Rb₄CuSi₂O₇ [#2], Rbᵢ[0], 28-atom cell, from the pure elements by MACE-MPA-0 (machine-learned potential) → defect formation energy 0.18 eV